First-principles data

A neutral Al-on-Pt antisite in YPt2Al (R-3m) (32-atom cell) was studied in HSE06, where its mean density of states in a window of roughly ±0.4 eV centred on EF equals 0.385 states/eV per atom.
Hf substituting for Zr (site 2 of 2) in Zr4GaC2P (P-6m2) (Hf doping level: 25%) was studied in SCAN, where its mean density of states in a window of roughly ±0.4 eV centred on EF equals 0.352 states/eV per atom.
A neutral C vacancy (next to 6 Hf) in Hf5TaC2 (P3m1) (32-atom cell) was studied in r2SCAN, where its mean density of states in a window of roughly ±0.4 eV centred on EF equals 0.747 states/eV per atom.
Within PBEsol, a neutral Fe vacancy defect (site 1 of 2) in Fe3Co8Ga5 (R-3m) (48 atoms/cell) is found to have a mean density of states in a window of roughly ±0.4 eV centred on EF of 0.610 states/eV per atom, a spin polarization near the Fermi level of -5.14 %, a total spin magnetic moment of the cell of 38.36 μ_B and a largest on-site spin moment of 2.735 μ_B.
Zr4NbAu3 (P4/mmm) was studied in HSE06, where its mean density of states in a window of roughly ±0.4 eV centred on EF equals 0.793 states/eV per atom.
A neutral Al vacancy defect (site 3 of 3) in ordered CuGa0.5Al1.5 (P-4m2) (48 atoms/cell) was studied in r2SCAN, where its mean density of states in a window of roughly ±0.4 eV centred on EF equals 0.322 states/eV per atom.
Mg2VO4 (Fd-3m) was studied in AM05+U, where its mean density of states in a window of roughly ±0.4 eV centred on EF equals 0.343 states/eV per atom, its spin polarization near the Fermi level equals 100 % and its largest on-site spin moment equals 1.175 μ_B.
Ru7Rh2Pt (P-6m2) was studied in HSE06, where its mean density of states in a window of roughly ±0.4 eV centred on EF equals 0.756 states/eV per atom.
Hf3TaNb3C7 (Cm) was studied in r2SCAN, where its mean density of states in a window of roughly ±0.4 eV centred on EF equals 0.267 states/eV per atom.
Within r2SCAN+D3(BJ)-ATM, a neutral Zr vacancy defect (site 2 of 2) in Zr2Ti3NbN6 (Pmm2) (48 atoms/cell) is found to have a mean density of states in a window of roughly ±0.4 eV centred on EF of 0.386 states/eV per atom.
A neutral Co vacancy defect in CaCoNiGe2 (I-4m2) (25 atoms/cell) was studied in PBEsol, where its mean density of states in a window of roughly ±0.4 eV centred on EF equals 0.625 states/eV per atom, its spin polarization near the Fermi level equals 0.92 %, its total spin magnetic moment of the cell equals 0.753 μ_B and its largest on-site spin moment equals 0.157 μ_B.
Within rev-vdW-DF2, Sn substituting for Te in hexagonal palladium monotelluride (substituted fraction x = 1/16) is found to have a mean density of states in a window of roughly ±0.4 eV centred on EF of 0.528 states/eV per atom.
A neutral Pd vacancy (next to 2 Mg, 4 Mn and 6 Pd) in MgMn2Pd5 (I4/mmm) (32-atom cell) was studied in HSE06, where its mean density of states in a window of roughly ±0.4 eV centred on EF equals 0.229 states/eV per atom, its total spin magnetic moment of the cell equals 0.088 μ_B and its largest on-site spin moment equals 4.455 μ_B.
Within HSE06, a neutral Hf vacancy defect in HfMoCr4 (F-43m) (24 atoms/cell) is found to have a mean density of states in a window of roughly ±0.4 eV centred on EF of 0.502 states/eV per atom.
Within SOGGA, Ta2Nb2TiC5 (R3m) is found to have a mean density of states in a window of roughly ±0.4 eV centred on EF of 0.330 states/eV per atom.
Within SOGGA, Pd4Au3In2 (C2/m) is found to have a mean density of states in a window of roughly ±0.4 eV centred on EF of 0.351 states/eV per atom.